DFT results

Crystal, Symmetry, System, Method, Remark, Result
MgSrSi₂S₆, No. 140, -, r²SCAN+rVV10, -, bulk modulus 35 GPa
Al3C, R-3m, (10-14) surface, RPBE, "on (10−14), nearest to Al", barrier to splitting gaseous H2 in RPBE 0.75 eV; transition-state energy for splitting H2 in RPBE 0.75 eV
half-Heusler SnPtTh, -, elements: metals, r2SCAN meta-GGA, another defect is cheaper, energy of the cheapest swap of two unlike atoms 4.12 eV
ordered Ga₀.₂Al₀.₈N, No. 160, -, r²SCAN+rVV10, -, calculated least direct gap 3.81 eV
VPtO₄, No. 109, -, r2SCAN meta-GGA, -, volume 10 Å³/atom
(H₃O)₈NiSn₃(Cl₂)Cl₂₂·32H₂O, No. 1, -, r²SCAN+rVV10, -, volume 11 Å³/atom
Ca₃HgO₆, No. 5, -, r2SCAN meta-GGA, -, volume 15 Å³/atom
K₅As₄, No. 12, -, r²SCAN+rVV10, -, density 2.91 g/cm³; energy above competing phases -10 meV/atom; cohesive energy 2.46 eV/atom; states at Fermi level 0.20 per eV per atom
InTlAgCa, No. 11, -, r2SCAN meta-GGA, -, calculated band gap 0.0 eV
Tl₂GeO₃, No. 194, (101̄0) facet, r2SCAN meta-GGA, -, surface energy 0.2 J/m2
In₃GeO₆, No. 36, (110) facet, r2SCAN meta-GGA, -, surface energy 0.5 J/m2
Al₂Ni₁₈Fe₃B₆, No. 166, -, r2SCAN meta-GGA, -, volume 10 Å³/atom